First-principles data

HSE06 hybrid DFT run on diamond cubic Si (space group Fd-3m), Br on Si's site, charge +2, 1 unpaired electron (remark: from a small supercell, whose images affect the defect strongly) finished: distance between Br and its 3 nearest Si neighbours = 2.69 Å, separation between bromine and its 4th closest neighboring silicon atom = 2.72 Å